Simulation summary

clean C54-TiSi<sub>2</sub>(001), surface Ti atom (bonded to 8 Si, and to N of the adsorbate; 0.1 Å above the adsorbate-free surface's top heavy atom) beside intact adsorbed MeNH2, coverage 0.64 per nm² | PBEsol ΔSCF on r2SCAN+rVV10 geometries (remark: its lab check passed, but had no case like this; the thin slab distorts; the surface is metastable, as it has a lower form) | Ti 2p3/2 relative binding energy (substrate line set to zero): 0.61 eV
hydroxylated anatase TiO<sub>2</sub>(001) surface (4.7 terminal OH/nm²), surface Ti atom (bonded to 5 O, and to N of the adsorbate; 1.4 Å below the adsorbate-free surface's top heavy atom) beside intact adsorbed HfCp(NMe2)3, coverage 0.78 per nm² | HSE06 ΔSCF on r2SCAN+rVV10 geometries (remark: its lab check passed, but had no case like this; the real surface's full reconstruction is left out; at best metastable, as a reacted form is lower; less sure, as electrons probably drifted into a level that the hole pulls down; less sure for a transition metal in a compound) | Ti 2p3/2 relative binding energy (substrate line set to zero): -0.29 eV